Computed values

[r2SCAN+rVV10] otherwise H-terminated 4H-SiC(000-1) with bilayer steps, reaction C2H2(g) → C2H2* (addition to dangling bonds; one C atom bonds to the bare site) at a bare Si atom at a step's edge, adjacent Si-H group, surface supercell of 2.62 nm² (remark: not checked against measurements): adsorption energy before reaction (negative if bound) = -0.23 eV, E(product) − E(separated reactants) = -1.29 eV
[HSE06] m-HfO2, Sc_Hf, charge 0, spin 1/2, about C1 symmetry, nucleus: Hf with 7 O at 2.04 to 2.23 Å, 2.23 Å from the atom with the most spin (remark: a lower, rearranged state exists; the isotropic part lacks core polarization): principal component of A(¹⁷⁷Hf) with the smallest absolute value = -13.4 MHz, ¹⁷⁷Hf principal hyperfine coupling constant (middle by magnitude) = -14.2 MHz, ¹⁷⁷Hf HFC principal value A_ii (greatest in magnitude) = -15.8 MHz
[scalar-relativistic r2SCAN] isolated neutral Y–Hf atom pair, lowest-energy electronic state found: energy difference ΔE between the second-lowest and lowest electronic configurations found at a separation of 0.35 Å = 0.48 eV, energy difference ΔE between the second-lowest and lowest electronic configurations found at a separation of 0.45 Å = 0.82 eV, energy difference ΔE between the second-lowest and lowest electronic configurations found at a separation of 0.5 Å = 0.97 eV, energy difference ΔE between the second-lowest and lowest electronic configurations found at a separation of 0.6 Å = 0.61 eV, energy difference ΔE between the second-lowest and lowest electronic configurations found at a separation of 0.7 Å = 0.99 eV, energy difference ΔE between the second-lowest and lowest electronic configurations found at a separation of 0.8 Å = 0.72 eV
[ωB97X-D3(BJ)] the transition state of the gas-phase reaction HfCl4 + Si(NH2)(OSiH3)3 → Hf(NH2)Cl3 + SiCl(OSiH3)3, singlet path; second reactant: a molecular model of an amino group on oxide; surface modeled: silicon oxynitride (remark: another of the model's groups binds in the highest saddle, which may lie too low): Hf-Cl distance (breaking bond) = 2.69 Å, MBO(Hf–Cl) for the breaking bond = 0.45, Si-N distance (breaking bond) = 1.89 Å, MBO(Si–N) for the breaking bond = 0.93, length of the forming Hf–N bond = 2.25 Å, Mayer bond order of the forming Hf-N bond = 0.57
[r2SCAN+rVV10] a shorted capacitor of polar (Pca21) Hf0.5Zr0.5O2 (001) between O-ended IrO2(100) electrodes, 8 cation planes thick, ordered alloy, rutile IrO2 strained to fit the film, abrupt single-domain model, polarization counted from cubic fluorite, polarized from bottom to top, with one O moved from the film's outermost layer into the electrode at the top interface, one per 79 Å², neutral cell, planes counted from the interface that the polarization points away from (remark: not checked against measurements; an electrode reconstructed; the film became distorted at an interface): mean Bader charge per cation in cation plane 7 = 2.66 e, mean Bader charge per cation in cation plane 8 = 2.61 e
[HSE06-D3//r2SCAN+rVV10] Ru(acac)3 adsorbed on amorphous Al2O3 with 7.2 OH per nm², undissociated, 0.45 molecules/nm² (remark: not checked against measurements; partly dissociated, with a bond stretched by over 18%; one small patch, and a learned potential made the glass; the surface is metastable, as it has a lower form; a bond of the surface opens): electronic adsorption energy ΔE_ads, exothermic negative = -2.03 eV
[HSE06 on r2SCAN+rVV10 geometries] t-Hf0.5Zr0.5O2 (space group P42/nmc) co-doped with 6.25% La and 6.25% Y on cation sites plus 3.12% compensating V_O per O site, zero stress, one Hf14Zr14La2Y2O62 special quasirandom structure (SQS) (remark: not checked against measurements): highest occupied level relative to that of the polar Pca2_1 phase, aligned at the anions = -0.10 eV, CBO with respect to the polar Pca21 phase, aligned at the anions = 0.28 eV
[PBEsol ΔSCF on r2SCAN+rVV10 geometries] Ru(0001) surface with a 1/4 ML p(2×2) oxygen adlayer in hcp hollow sites, surface Ru atom (bonded to H and 9 Ru, and to B of the adsorbate; 1.2 Å below the adsorbate-free surface's top heavy atom) beside intact adsorbed BH3, coverage = 0.99/nm2 (remark: its lab check passed, but had no case like this; at best metastable, as a reacted form is lower): Ru 3d5/2 core-level binding energy relative to E_F (calibrated against one experimental peak) = 279.72 eV, ΔBE(Ru 3d5/2) vs. the substrate peak = -0.27 eV
[PBEsol ΔSCF on r2SCAN geometries] Si, (C_Si–N_Si) defect complex, charge -1, atom: C with 3 Si at 1.86 to 1.87 Å, part of the defect (remark: such values missed their lab check; one k-point can split like atoms by about 0.3 eV): C 1s XPS chemical shift vs. C on the Si site (q = 0) = -1.98 eV
[r2SCAN+rVV10//rev-vdW-DF2] NO adsorbed on Mo(110), lateral cell area: 1.12 nm² (remark: at best metastable in rev-vdW-DF2; lies above a mixture of thinner and denser layers in rev-vdW-DF2): ΔE_ads per adsorbate (mean, 15.2 nm^-2, negative = exothermic) = -2.47 eV
[PBEsol] Sc solute atom at the [001] symmetric tilt Σ5 (310) grain boundary in face-centred cubic Cu, areal solute density 1/0.81 nm⁻² (remark: the same calculation in r2SCAN missed its lab check): segregation energy at the most stable site, relative to a substitutional site in bulk Cu (negative = favorable segregation) = -1.42 eV
[HSE06 on r2SCAN geometries] AlP in F-43m, shifted antiphase boundary (APB) on the (110) plane, after in-plane rigid-body translation from the ideal structure, repeat period 30 Å (remark: not checked against measurements): computed reference band gap, defect-free bulk = 2.281 eV
[harmonic transition-state theory on optB88-vdW//rev-vdW-DF2] *CHC → *CH + *C on RhSi(011) (MnP type, Si-terminated, cell axes b < a < c) (remark: the same calculation in rev-vdW-DF2 missed its lab check on barriers): decadic logarithm of the forward rate coefficient in s⁻¹ at 200 °C = -14.2, decadic logarithm of the forward rate coefficient in s⁻¹ at 300 °C = -9.4, decadic logarithm of the forward rate coefficient in s⁻¹ at 400 °C = -6.0, log10(k_rev/s⁻¹) at 300 °C, per site at unit coverages = 3.7
[ωB97M-V//ωB97X-D3(BJ)] dissociation of PI3⁻ into PI2 and I⁻ in the gas phase (remark: not checked against measurements): 0 K dissociation energy = 0.84 eV
[r2SCAN+rVV10] parallel bilayer of SnS2 on H-MoTe2 sliding from AbA BcA to AbA CaB stacking, registry given bottom first, anions in caps, strained to a shared lattice constant a (remark: not checked against measurements; rough, as the gap is nearly or fully closed): change in the electrostatic potential rise from the vacuum below to the vacuum above = 168.0 mV, 2D ferroelectric polarization (half the magnitude of the out-of-plane dipole change per area on switching) = 0.744 pC/m, interlayer binding energy (in AbA BcA stacking) = 19.07 meV/Å², sliding barrier (out of AbA BcA stacking) = 29.93 meV per unit cell, sliding barrier per area (out of AbA BcA stacking) = 2.678 meV/Å², barrier height ΔE for sliding out of the AbA CaB registry = 5.52 meV per unit cell
[r2SCAN] the (312) twin boundary in MnP-type NiSi (remark: not checked against measurements; a lower structure may exist): ideal fracture energy referenced to plain, relaxed crystal surfaces = 2.93 J/m^2